First-principles data

At the HSE06 on r2SCAN+rVV10 geometries level, perovskite CaTiO3 with 4 Y for Ca and 4 Al for Ti in 8 formula units (one quasi-random cell, stress-free) (remark: not checked against measurements; the perovskite cell's tilts and polarity may come from its cation order) shows a total energy relative to the perovskite end members (0.5 CaTiO3 + 0.5 YAlO3) of 71.0 meV per formula unit.